{"compound": "CoNi2Te2(010) slab", "space_group": "Ibam, orthorhombic", "system": "10.4 Å thick", "method": "PBEsol", "work function Φ [eV]": 4.3}
{"compound": "CaHgI2", "space_group": "R-3m", "method": "PBEsol", "remark": "doubtful: it relaxed to a cell whose proportions differ from the given one's by over 8%", "heat of formation [eV/atom]": -1.3}
{"compound": "FePt2Au", "space_group": "R-3m, rhombohedral", "method": "HSE06", "remark": "doubtful: it includes the strain energy of another functional's geometry", "heat of formation [eV/atom]": -0.2}
{"compound": "ferroelectric LiNbO3", "space_group": "R3c", "system": "Br substituting for O, 1 in 24", "method": "HSE06", "remark": "doubtful: the run may have ended in a false, metastable or unconverged electronic or spin state", "computed widest DOS gap near the Fermi level EF [eV]": 3.706, "computed HOMO-LUMO energy gap ΔEHL [eV]": 0.000, "experiment": "undoped LiNbO3 (R3c): band gap 4.0 eV (approximate value)"}
{"compound": "La2Ni4GeSi3", "space_group": "P-4m2", "system": "neutral La-on-Ni antisite (site 2 of 3), 30-atom cell, from the pure elements", "method": "r2SCAN", "ΔEf [eV]": 3.0}
{"compound": "triclinic CuWO4", "space_group": "P-1", "system": "Ni substituting for W, 1 in 4", "method": "r²SCAN+rVV10", "remark": "not the ground state; doubtful: the cell isn't fully relaxed", "net spin magnetisation per cell [μ_B]": 6, "maximum local spin moment [μ_B]": 0.903}
{"compound": "ordered In0.25Ga0.75Te0.25Se0.75", "space_group": "Cm, monoclinic", "system": "atomically thin sheet, N = 2 layers", "method": "r²SCAN+D4", "electron band mass [m_0]": 0.16}
{"compound": "Ra2MgF6", "space_group": "I4/mmm", "system": "(100) surface, 8.2 Å film", "method": "r²SCAN+D4+SOC", "remark": "doubtful: it includes the strain energy of another functional's geometry", "γ_surf [J/m²]": 0.6}
{"compound": "TaNb2WS8", "space_group": "P-6m2", "system": "neutral Ta vacancy, 48-atom cell, from the pure elements", "method": "HSE06+D3(BJ)", "remark": "doubtful: it includes the strain energy of another functional's geometry", "ΔEf [eV]": 6.6}
{"compound": "ZrFeCo4", "space_group": "F-43m", "system": "Zn substituting for Fe, 1 in 4", "method": "HISS", "density of states within about 0.4 eV of the Fermi energy [states/eV per atom]": 0.334, "spin polarisation in the vicinity of the Fermi level [%]": -9.91, "net spin magnetisation per cell [μ_B]": 34.53, "maximum local spin moment [μ_B]": 3.412}
{"compound": "ordered Si0.5Sn0.5(001) slab", "space_group": "I213, cubic", "system": "film thickness: 14.3 Å, termination: H", "method": "r²SCAN+SOC", "density of states within about 0.2 eV of the Fermi energy [states/eV per atom]": 0.157}
{"compound": "TaSi(001) slab", "space_group": "P213, cubic", "system": "5.0 Å thick", "method": "LDA (VWN)", "remark": "doubtful: it includes the strain energy of another functional's geometry", "γ_surf [J/m²]": 2.4}
{"compound": "MgLa2Al(110) slab", "space_group": "Fm-3m, cubic", "system": "13.5 Å thick", "method": "HSE06", "computed band-gap energy [eV]": 0.0}
{"compound": "Hf4AuZnN2", "space_group": "P-6m2", "system": "(11-20) surface, 4.8 Å film", "method": "r2SCAN", "work function Φ [eV]": 3.6}
{"compound": "Ru2Ge3", "space_group": "I4/mmm, tetragonal", "method": "PBEsol+DMFT", "largest persistent d-electron local moment in the paramagnet [μ_B]": 0.302, "largest instantaneous d-shell magnetic moment [μ_B]": 1.492, "quasiparticle mass renormalization": 1.374}
{"compound": "ordered MgHfPt2Sb1.5As0.5", "space_group": "C2, monoclinic", "method": "optB88-vdW", "remark": "doubtful: it includes the strain energy of another functional's geometry", "mixing enthalpy with respect to I-42d MgHfPt2Sb2 and I-42d MgHfPt2As2 [meV per atom]": 10.61}